θ-CuAl2 with W substituted on Al sites at the (101)[010] symmetric tilt grain boundary, substituting for Al 1.4 Å from the boundary plane, one solute atom per 0.92 nm² by r2SCAN meta-GGA (remark: not checked against measurements; a lower structure of the clean boundary exists) -> energy change on moving the solute from a substitutional site in bulk CuAl2 to the segregation site -0.19 eV
Cl substituting for Al at the coincidence interface of Al-terminated θ-CuAl2(001) with O-terminated α-quartz SiO2(0001), one solute atom per 1.08 nm², matched at 3:5 surface cells, rotated by 15°, SiO2 strained by 3.5% and -0.4% by r2SCAN meta-GGA (remark: not checked against measurements; an idealized interface, with no sites tried inside the SiO2; the partner has distorted; the solute relaxes over 1 Å off that site) -> E_seg at the most stable segregation site, relative to a substitutional site in bulk CuAl2 (negative if bound) -3.03 eV